First-principles data

1. Zn₃BeTe₄ (P3m1): r2SCAN (remark: without LO-TO splitting) highest zone-center phonon 461 cm-1
2. ordered Cd₀.₅Zn₀.₅S (P3m1), lattice fixed to that of CdZnSe₂: MACE-MPA-0 (machine-learned potential) (remark: without LO-TO splitting) highest zone-center phonon 244 cm-1